Computed values

Task: estimate the transition-state theory on ωB97M-V//r2SCAN+rVV10 result for the reaction O-H* + Ru(tmm)(CO)3 → O-Ru(CO)3(tmm·H)* (Ru(tmm)(CO)3 = tricarbonyl(trimethylenemethane)ruthenium) at a full inhibitor layer of butanethiol (bound by BuSH + OH* → C4H9S* + H2O; 2.7 per nm²), less one molecule per cell, on amorphous TiO₂ surface with an OH density of 4.1 nm⁻² (lateral cell area 1.46 nm², under 10 Pa of gas) (remark: not checked against measurements; one patch of a glass that a learned potential made; with estimated vibrations).
Answer: log10 k_fwd (k_fwd in s⁻¹, adsorbed reactant) at 250 °C 3.4

Q: What does transition-state theory on rev-vdW-DF2//r2SCAN+rVV10 give for the reaction O-H* + Ru(tmm)(CO)3 → O-Ru(CO)3(tmm·H)* (Ru(tmm)(CO)3 = tricarbonyl(trimethylenemethane)ruthenium) at a full inhibitor layer of aniline (bound by aniline + OH* → C6H6N* + H2O; 4.5 per nm²), less one molecule per cell, on amorphous Al₂O₃ surface with an OH density of 7.2 nm⁻² (lateral cell area 1.11 nm², under 10 Pa of gas) (remark: not checked against measurements; a surface atom is drawn up, over an unknown barrier; from a constrained structure, not a true saddle; one patch of a glass that a learned potential made; the slab has a lower form; with estimated vibrations)?
A: The log10 k_fwd (k_fwd in s⁻¹, adsorbed reactant) at 250 °C is -22.6.

Task: estimate the transition-state theory on optB88-vdW//r2SCAN+rVV10 result for the reaction O-H* + Ru(tmm)(CO)3 → O-Ru(CO)3(tmm·H)* (Ru(tmm)(CO)3 = tricarbonyl(trimethylenemethane)ruthenium) at a full inhibitor layer of butylphosphonic acid (bound by BuPO3H2 + OH* → PC4H10O3* + H2O; 5.6 per nm²), less one molecule per cell, on Cu₂O(100) with bridging OH at an areal density of 5.6/nm², standing in for copper's native oxide (lateral cell area 1.43 nm², under 10 Pa of gas) (remark: not checked against measurements; from a constrained structure, not a true saddle; the reference layer relaxed to a lower form; with estimated vibrations).
Answer: log10 k_fwd (k_fwd in s⁻¹, adsorbed reactant) at 250 °C -38.8

Task: estimate the transition-state theory on optB88-vdW//r2SCAN+rVV10 result for the reaction MoOF4 → MoOF3* + F* at a full inhibitor layer of acetylacetone (enol) (bound by Hacac + NH2* → C5H7O2* + NH3; 3.4 per nm²), less one molecule per cell, on amorphous Si₃N₄ film surface with NH₂ and NH site densities of 4.3 and 4.3 nm⁻², respectively (lateral cell area 1.16 nm², under 10 Pa of gas) (remark: not checked against measurements; an unconfirmed saddle; its edge-sharing tetrahedra may be unusually reactive; one patch of a glass that a learned potential made; other bonds change too; the slab has a lower form; with estimated vibrations).
Answer: log10 k_fwd (k_fwd in s⁻¹, adsorbed reactant) at 400 °C -4.2

Task: estimate the transition-state theory on optB88-vdW//r2SCAN+rVV10 result for the reaction [C4H9S]* + RuCpEt(CO)2 → [C4H9S]Ru(C5H5)Et(CO)* + CO (RuCpEt(CO)2 = dicarbonyl(cyclopentadienyl)(ethyl)ruthenium) at a full inhibitor layer of butanethiol (bound by BuSH → C4H9S* + ½ H2; 5.7 per nm²), less one molecule per cell, on bare ruthenium(0001) (lateral cell area 1.57 nm², under 10 Pa of gas) (remark: not checked against measurements; from a constrained structure, not a true saddle; with estimated vibrations).
Answer: log10 k_fwd (k_fwd in s⁻¹, adsorbed reactant) at 250 °C -14.8

Q: What does transition-state theory on optB88-vdW//r2SCAN+rVV10 give for the reaction O-H* + HfCp2Me2 → O-Hf(C5H5)2Me* + CH4 (HfCp2Me2 = bis(cyclopentadienyl)dimethylhafnium) at a full inhibitor layer of acetylacetone (enol) (bound by Hacac + OH* → C5H7O2* + H2O; 3.3 per nm²) on amorphous HfO₂ surface with an OH density of 6.7 nm⁻² (lateral cell area 1.19 nm², under 10 Pa of gas) (remark: not checked against measurements; a surface atom is drawn up, over an unknown barrier; an unconfirmed saddle; one patch of a glass that a learned potential made; with estimated vibrations)?
A: The log10 k_fwd (k_fwd in s⁻¹, adsorbed reactant) at 250 °C is -8.7.

Q: What does transition-state theory on rev-vdW-DF2//r2SCAN+rVV10 give for the reaction MoCl5 → MoCl4* + Cl* at a full inhibitor layer of HCOOH (bound by HCOOH → CHO2* + ½ H2; 7.2 per nm²), less one molecule per cell, on bare molybdenum(110) (lateral cell area 1.54 nm², under 10 Pa of gas) (remark: not checked against measurements; from a constrained structure, not a true saddle; the inhibitors move aside, over an unknown barrier; with estimated vibrations)?
A: The log10 k_fwd (k_fwd in s⁻¹, adsorbed reactant) at 400 °C is 6.4.

Task: estimate the transition-state theory on rev-vdW-DF2//r2SCAN+rVV10 result for the reaction Zr(NMe2)4 → Zr(NMe2)3* + NMe2* (Zr(NMe2)4 = tetrakis(dimethylamido)zirconium) at a full inhibitor layer of acetic acid (bound by AcOH → C2H3O2* + ½ H2; 7.4 per nm²), less one molecule per cell, on bare tungsten(110) (lateral cell area 1.48 nm², under 10 Pa of gas) (remark: not checked against measurements; a higher saddle may lie on the way; from a constrained structure, not a true saddle; the inhibitors move aside, over an unknown barrier; with estimated vibrations).
Answer: log10 k_fwd (k_fwd in s⁻¹, adsorbed reactant) at 250 °C -22.1

Task: estimate the transition-state theory on rev-vdW-DF2//r2SCAN+rVV10 result for the reaction O-H* + HfCp2Cl2 → O-Hf(C5H5)Cl2* + CpH (HfCp2Cl2 = dichlorobis(cyclopentadienyl)hafnium) at a full inhibitor layer of (dimethylamino)trimethylsilane (bound by SiMe3(NMe2) + H* → SiC3H9* + C2H7N; 2.8 per nm²) on amorphous SiO₂ surface with an OH density of 4.1 nm⁻² (lateral cell area 1.45 nm², under 10 Pa of gas) (remark: not checked against measurements; a higher saddle may lie on the way; a spectator ligand has slipped on or left its metal; one patch of a glass that a learned potential made; the slab has a lower form; with estimated vibrations).
Answer: log10 k_fwd (k_fwd in s⁻¹, adsorbed reactant) at 250 °C -26.3

Task: estimate the transition-state theory on ωB97M-V//r2SCAN+rVV10 result for the reaction SiMe3(NMe2) → SiMe3* + NMe2* (opening one of the surface's Si-Si bonds; SiMe3(NMe2) = (dimethylamino)trimethylsilane) on H-capped silicon (100)-(2×1) surface, one H on each atom of the dimers (lateral cell area 1.18 nm², under 10 Pa of gas) (remark: r2SCAN+rVV10 missed its lab check on sticking probabilities; with estimated vibrations).
Answer: log10 k_fwd (k_fwd in s⁻¹, adsorbed reactant) at 250 °C -9.8

Q: What does transition-state theory on optB88-vdW//r2SCAN+rVV10 give for the reaction RuCpEt(CO)2 → Ru(C5H5)(CO)2* + Et* (RuCpEt(CO)2 = dicarbonyl(cyclopentadienyl)(ethyl)ruthenium) on bare platinum(111) (lateral cell area 1.07 nm², under 10 Pa of gas) (remark: r2SCAN+rVV10 missed its lab check on sticking probabilities; a lower path may exist; its electronic state is in doubt; with estimated vibrations)?
A: The log10 k_fwd (k_fwd in s⁻¹, adsorbed reactant) at 250 °C is 3.2.

Task: estimate the transition-state theory on rev-vdW-DF2//r2SCAN+rVV10 result for the reaction EtOH → OEt* + H* (by O-H scission; EtOH = ethanol) on m-ZrO₂(1̄11) hydroxylated with 4.5 bridging OH nm⁻² (lateral cell area 1.33 nm², under 10 Pa of gas) (remark: this method missed its lab check on sticking probabilities; a lower path may exist; includes a rearrangement of the surface; with estimated vibrations).
Answer: log10 k_fwd (k_fwd in s⁻¹, adsorbed reactant) at 250 °C 8.6

Q: What does transition-state theory on optB88-vdW//r2SCAN+rVV10 give for the reaction Hf(NEtMe)4 → Hf(NEtMe)3* + NEtMe* (Hf(NEtMe)4 = tetrakis(ethylmethylamido)hafnium) at a full inhibitor layer of 3-hexyne (bound by hexyne → C6H9* + ½ H2; 2.7 per nm²), less one molecule per cell, on bare copper(111) (lateral cell area 1.48 nm², under 10 Pa of gas) (remark: not checked against measurements; the inhibitors move aside, over an unknown barrier; with estimated vibrations)?
A: The log10 k_fwd (k_fwd in s⁻¹, adsorbed reactant) at 250 °C is -9.7.

Q: What does transition-state theory on optB88-vdW//r2SCAN+rVV10 give for the reaction O-[C3H9Si]* + HfCl4 → O-HfCl3* + [C3H9Si]Cl at a full inhibitor layer of (dimethylamino)trimethylsilane (bound by SiMe3(NMe2) + H* → SiC3H9* + C2H7N; 3.4 per nm²), less one molecule per cell, on amorphous InGaZnO₄ surface with an OH density of 6.9 nm⁻² (lateral cell area 1.16 nm², under 10 Pa of gas) (remark: not checked against measurements; one patch of a glass that a learned potential made; the slab has a lower form; with estimated vibrations)?
A: The log10 k_fwd (k_fwd in s⁻¹, adsorbed reactant) at 250 °C is 0.5.

Q: What does transition-state theory on optB88-vdW//r2SCAN+rVV10 give for the reaction RuCp2 → C10H9Ru* + H* (by C-H scission; RuCp2 = bis(cyclopentadienyl)ruthenium) on TiN(111), with a full layer of O in the places of the next N, and H on one O in three (0.93 nm² cell, gas at 10 Pa) (remark: r2SCAN+rVV10 missed its lab check on sticking probabilities; a structure isn't fully relaxed; with estimated vibrations)?
A: The log10 k_fwd (k_fwd in s⁻¹, adsorbed reactant) at 250 °C is -19.6.

Task: estimate the transition-state theory on rev-vdW-DF2//r2SCAN+rVV10 result for the reaction MoO2Cl2 → MoOCl2* + O* at a full inhibitor layer of ethanol (bound by EtOH → C2H5O* + H*; 5.1 per nm²) on bare TiSi₂(001) in the C54 phase (lateral cell area 1.57 nm², under 10 Pa of gas) (remark: not checked against measurements; from a constrained structure, not a true saddle; the inhibitors move aside, over an unknown barrier; the slab has a lower form; the top may be a constrained point on the way into the layer; with estimated vibrations).
Answer: log10 k_fwd (k_fwd in s⁻¹, adsorbed reactant) at 400 °C 8.2